Calculated properties

| Formula | Symmetry | Functional | Result |
|---|---|---|---|
| Bi3(Se2O5)(SeO3)3F | P21 | r²SCAN | elastic constant (C46) -1.5 GPa |
| CaAl2SiN4 | Pmn21 | r²SCAN | elastic constant (C11) 304 GPa; elastic constant (C12) 158 GPa; elastic constant (C13) 115 GPa; elastic constant (C22) 263 GPa; elastic constant (C23) 76.7 GPa; elastic constant (C33) 364 GPa |